* ordered Sn0.25Si0.75O2 (space group Pmmm, orthorhombic): PBEsol orientationally averaged refractive index in the long-wavelength limit 1.938
* K2TaNbO6 (space group Imm2), -2% biaxial strain in the (010) plane: N12 orientationally averaged refractive index in the long-wavelength limit 2.402 [observed: KTa0.5Nb0.5O3 (alloy): refractive index 2.275 (film, at 488 nm)]
* yttrium monoaluminate (YAlO3) (space group P2_1/m, monoclinic): PBEsol orientationally averaged refractive index in the long-wavelength limit 1.833 [observed: YAlO3 (Pnma): refractive index 1.95 (298 K, Ce-activated)]
* SnTiO3 (space group P21/m): PBEsol orientationally averaged refractive index in the long-wavelength limit 2.485
* Al2 O6 W1 (space group P-31m, trigonal): PBEsol orientationally averaged refractive index in the long-wavelength limit 2.304, birefringence (ne − no) 0.195
* SnGe4SiN8 (space group R3m): PBEsol orientationally averaged refractive index in the long-wavelength limit 2.620
* Ge1 S1 Se1 (space group I2_12_12_1, orthorhombic): PBEsol orientationally averaged refractive index in the long-wavelength limit 2.660
* ScSi2NbO8 (space group I-4m2): PBEsol orientationally averaged refractive index in the long-wavelength limit 2.168, birefringence (ne − no) 0.064
* Ag2CuTaTe4 (space group P-42m): PBEsol orientationally averaged refractive index in the long-wavelength limit 2.881
* ordered HfSn0.5Ge0.5O4 (space group Cmmm, orthorhombic): PBEsol orientationally averaged refractive index in the long-wavelength limit 2.147
* Al5 Ga1 N6 (space group P31m, trigonal): PBEsol orientationally averaged refractive index in the long-wavelength limit 2.183, birefringence (ne − no) 0.046
* Be1 S2 Zn1 (space group I-42d, tetragonal): PBEsol orientationally averaged refractive index in the long-wavelength limit 2.402, birefringence (ne − no) -0.033